Simulation summary

Q: What does SevenNet-0 (machine-learned potential) give for BaO₆PbSnZr in Pmm2 (remark: doubtful: the cell and its end members may not have kept one structure)?
A: The energy of mixing from Pb2ZrSnO6 and Ba2ZrSnO6 in the P4mm structure is 4.262 meV/atom.